cubic HfZn3 (space group No. 225) was studied in DFT (PBEsol), where its density of states within about 0.2 eV of the Fermi energy equals 0.271 states/eV per atom, its average v_F equals 5.778 10⁵ m/s, its Hill-averaged shear modulus G_H equals 32.76 GPa, its Hill Young's modulus E_H equals 89.58 GPa, its isotropically averaged Drude plasma energy equals 4.367 eV and its orientation-averaged ρλ product equals 17.81 10⁻¹⁶ Ω m².
Within DFT (PBE), rhombohedral ordered In0.5Ga0.5P (space group No. 166) is found to have a density of states within about 0.2 eV of the Fermi energy of 0.576 states/eV per atom and an average v_F of 6.749 10⁵ m/s.
L12 TaCo3 ([001] axis strained uniaxially by +2%) was studied in revPBE, where its density of states within about 0.2 eV of the Fermi energy equals 0.939 states/eV per atom and its average v_F equals 2.575 10⁵ m/s.
CaP6 (space group Pm-3m) was studied in DFT (LDA), where its density of states within about 0.2 eV of the Fermi energy equals 0.510 states/eV per atom.